When Si-site Cd in beta-silicon nitride (spin-polarized, total moment 1 μB at charge state -1 and 0 μB at charge state -2) is calculated with HISS (remark: such values missed their lab check), the reorganization energy in charge state -1, from the optimized geometry of charge state -2 is 0.89 eV, the Huang–Rhys factor in charge state -1, starting from the geometry of charge state -2 is 15, the ħΩ (charge -1, -1/-2 configuration coordinate) is 52 meV, the reorganization energy in charge state -2, from the optimized geometry of charge state -1 is 0.99 eV, the Huang–Rhys factor in charge state -2, starting from the geometry of charge state -1 is 15 and the ħΩ (charge -2, -1/-2 configuration coordinate) is 60 meV. When interstitial Mo in monoclinic HfO2 (P21/c) (net spin 2 μB at charge +2 and 1 μB at charge +1, in a metastable form at charge +1) is calculated with DD-r2SCAN (remark: such values missed their lab check), the reorganization energy in charge state +2, from the optimized geometry of charge state +1 is 0.93 eV, the Huang–Rhys factor in charge state +2, starting from the geometry of charge state +1 is 23, the ħΩ (charge +2, +2/+1 configuration coordinate) is 32 meV, the reorganization energy in charge state +1, from the optimized geometry of charge state +2 is 0.91 eV, the Huang–Rhys factor in charge state +1, starting from the geometry of charge state +2 is 23 and the ħΩ (charge +1, +2/+1 configuration coordinate) is 32 meV. We ran HISS on Pt on a lattice site paired with interstitial Na in diamond cubic silicon (Fd-3m) (spin-polarized, total moment 1 μB at charge state 0 and 0 μB at charge state -1) (remark: the spin is unsure; such values missed their lab check) and found that its reorganization energy in charge state 0, from the optimized geometry of charge state -1 is 0.16 eV, its Huang–Rhys factor in charge state 0, starting from the geometry of charge state -1 is 8.1, its ħΩ (charge 0, 0/-1 configuration coordinate) is 20 meV, its reorganization energy in charge state -1, from the optimized geometry of charge state 0 is 0.15 eV, its Huang–Rhys factor in charge state -1, starting from the geometry of charge state 0 is 7.6 and its ħΩ (charge -1, 0/-1 configuration coordinate) is 19 meV. We ran r²SCAN on Ga-site W in IGZO (P2/m) (cation-ordered cell, M = 0 μB at charge +3, M = 1 μB at charge +2) (remark: from an extrapolated curve; such values missed their lab check) and found that its reorganization energy in charge state +2, from the optimized geometry of charge state +3 is 0.85 eV and its Huang–Rhys factor in charge state +2, starting from the geometry of charge state +3 is 22. We ran r²SCAN on O-site C in quartz (silica) (P3$_2$21) (spin-polarized, total moment 2 μB at charge state 0 and 1 μB at charge state -1) (remark: such values missed their lab check) and found that its reorganization energy in charge state 0, from the optimized geometry of charge state -1 is 1.27 eV, its Huang–Rhys factor in charge state 0, starting from the geometry of charge state -1 is 24, its ħΩ (charge 0, 0/-1 configuration coordinate) is 43 meV, its reorganization energy in charge state -1, from the optimized geometry of charge state 0 is 1.26 eV, its Huang–Rhys factor in charge state -1, starting from the geometry of charge state 0 is 25 and its ħΩ (charge -1, 0/-1 configuration coordinate) is 43 meV. When Ga-site Ca paired with a vacancy on the N sublattice in hexagonal gallium nitride (spin-polarized, total moment 0 μB at charge state +2 and 1 μB at charge state +1) is calculated with HISS (remark: such values missed their lab check), the reorganization energy in charge state +2, from the optimized geometry of charge state +1 is 0.91 eV, the Huang–Rhys factor in charge state +2, starting from the geometry of charge state +1 is 38, the ħΩ (charge +2, +2/+1 configuration coordinate) is 21 meV, the reorganization energy in charge state +1, from the optimized geometry of charge state +2 is 0.97 eV, the Huang–Rhys factor in charge state +1, starting from the geometry of charge state +2 is 38 and the ħΩ (charge +1, +2/+1 configuration coordinate) is 23 meV. When interstitial Rh in 4H-SiC (P63mc) (net spin 1 μB at charge 0 and 0 μB at charge -1) is calculated with r²SCAN (remark: such values missed their lab check), the reorganization energy in charge state 0, from the optimized geometry of charge state -1 is 0.70 eV, the Huang–Rhys factor in charge state 0, starting from the geometry of charge state -1 is 24, the ħΩ (charge 0, 0/-1 configuration coordinate) is 26 meV, the reorganization energy in charge state -1, from the optimized geometry of charge state 0 is 0.55 eV, the Huang–Rhys factor in charge state -1, starting from the geometry of charge state 0 is 16 and the ħΩ (charge -1, 0/-1 configuration coordinate) is 30 meV.